Calculated properties

r2SCAN+rVV10 predicts that La<sub>6</sub>Ge<sub>2</sub>PTe<sub>3</sub> (space group C2/m) has a spectral width of the hyperbolic regime of 0.00 eV and an average interband ε₂ between 800 and 2500 nm of 5.5.
r²SCAN gives AgGa<sub>4</sub> (space group Imma) a spectral width of the hyperbolic regime of 0.00 eV and an average interband ε₂ between 800 and 2500 nm of 83.
r²SCAN gives SrPtSn<sub>2</sub> (space group Immm) a spectral width of the hyperbolic regime of 0.00 eV and an average interband ε₂ between 800 and 2500 nm of 28.
r²SCAN predicts that Mg<sub>2</sub>Ni<sub>3</sub>Sn<sub>2</sub> (space group R3m) has a spectral width of the hyperbolic regime of 0.00 eV and an average interband ε₂ between 800 and 2500 nm of 26.
r²SCAN gives Sc<sub>3</sub>Pd<sub>4</sub>Zn (space group R-3m) a spectral width of the hyperbolic regime of 0.00 eV and an average interband ε₂ between 800 and 2500 nm of 24.
r²SCAN predicts that CaAu<sub>3</sub>Ga<sub>4</sub> (space group P4/mmm) has a spectral width of the hyperbolic regime of 0.00 eV and an average interband ε₂ between 800 and 2500 nm of 39.
r²SCAN gives La<sub>2</sub>PtZn<sub>2</sub> (space group C2/m) a spectral width of the hyperbolic regime of 0.00 eV and an average interband ε₂ between 800 and 2500 nm of 44.
r²SCAN gives Ir<sub>2</sub>PtB<sub>2</sub> (space group I4/mmm) a spectral width of the hyperbolic regime of 0.67 eV and an average interband ε₂ between 800 and 2500 nm of 34.